- a Ge vacancy near the interface of SiO2 on Si0.5Ge0.5(001) strained to Si, 4.9 Å into the Si0.5Ge0.5 from interface 2, at a site bonded to 2 Ge + 2 Si: r2SCAN (remark: one site in one model; one charge is only metastable; a nearby site is lower; a lower state of another sort isn't counted; the defect moves or rebonds away from this site; the same calculation in HSE06 missed its lab check) (-2/-3) charge transition level above the VBM of Si0.5Ge0.5 0.94 eV